First-principles data

formula  system  method  remark  in-plane optical dielectric constant (perpendicular to c)  ε_∞,∥
wurtzite-structure AlN containing 12.5 at.% zinc and 4.17 at.% tungsten relative to total cations  cell and ions relaxed to zero stress, single Al40Zn6W2N48 SQS cell  DFT (PBEsol)  the same calculation in r2SCAN+rVV10 missed its lab check  5.20  5.68
wurtzite GaN with La on 8.33% of the cation sites  (0001) film at -3% biaxial strain, one quasi-random Ga44La4N48 cell  DFT (LDA)  the same calculation in r2SCAN+rVV10 missed its lab check  6.01  6.41
wurtzite-structure AlN containing 16.7 at.% zinc and 16.7 at.% hafnium relative to total cations  film orientation (0001), +3% biaxial strain, Al32Zn8Hf8N48 simulation cell, one quasi-random structure  DFT (PBEsol)  the same calculation in r2SCAN+rVV10 missed its lab check  5.60  5.92
wurtzite AlN with Mg on 8.33% of the cation sites and Ge on 8.33% of the cation sites  stress-free, one quasi-random Al40Mg4Ge4N48 cell  r²SCAN+rVV10  this method missed its lab check  4.32  4.52